DFT results

[LDA] monoclinic PtZrSe3Te (#6): average DOS within approximately ±0.2 eV of the Fermi level = 0.205 states/eV per atom
[HSE] Co2PtNiSi2 (P-4m2): average DOS within approximately ±0.2 eV of the Fermi level = 0.295 states/eV per atom
[GGA-PBEsol] rhombohedral SrCaIrRh3 (#160), (11-20)-plane biaxial strain: +3%, cell clamped out of plane: average DOS within approximately ±0.2 eV of the Fermi level = 1.169 states/eV per atom, energy relative to the unstrained structure = 30.01 meV per atom, mean biaxial stress (tension positive) = 8.255 GPa
[r²SCAN] hexagonal Hf3Zr3PtSb2 (#189), +2% biaxial strain parallel to (0001): average DOS within approximately ±0.2 eV of the Fermi level = 0.492 states/eV per atom, mean biaxial stress (tension positive) = 4.594 GPa
[GGA-PBEsol] orthorhombic Ti5Ge (#65): average DOS within approximately ±0.2 eV of the Fermi level = 1.144 states/eV per atom
[GGA-PBEsol] monoclinic In2Ga2STe5 (#8), +1.5% biaxial strain parallel to (100): average DOS within approximately ±0.2 eV of the Fermi level = 0.067 states/eV per atom, energy relative to the unstrained structure = 2.452 meV per atom, mean biaxial stress (tension positive) = 0.871 GPa
[BLYP] tetragonal VCo6Ge (#123), -1.5% biaxial strain parallel to (001): average DOS within approximately ±0.2 eV of the Fermi level = 1.143 states/eV per atom, degree of spin polarisation around EF = -58.25 %, maximum spin magnetic moment on a single atom = 1.430 Bohr magnetons
[MS2] D019 V3Sn: average DOS within approximately ±0.2 eV of the Fermi level = 1.113 states/eV per atom
[MS-B86bl] monoclinic HfSn2Te6 (#12), uniaxially strained by -1.5% along [001] (remark: doubtful): average DOS within approximately ±0.2 eV of the Fermi level = 0.486 states/eV per atom
[LDA] cubic RhNi7 (#225), -1.6% biaxial strain parallel to (001): average DOS within approximately ±0.2 eV of the Fermi level = 1.766 states/eV per atom, degree of spin polarisation around EF = -49.49 %, maximum spin magnetic moment on a single atom = 0.741 Bohr magnetons, MCA energy (positive for easy-axis anisotropy) = -0.015 meV per atom, magnetocrystalline anisotropy energy density (positive for an easy axis) = -0.239 MJ/m³, orbital moment of the most magnetic element = 0.041 Bohr magnetons
[optPBE-vdW] rhombohedral Ta2Cr3Fe (#166): average DOS within approximately ±0.2 eV of the Fermi level = 1.430 states/eV per atom, degree of spin polarisation around EF = 13.25 %, maximum spin magnetic moment on a single atom = 0.708 Bohr magnetons
[r²SCAN] Mg4Pd2GaAl (P-6m2): average DOS within approximately ±0.2 eV of the Fermi level = 0.302 states/eV per atom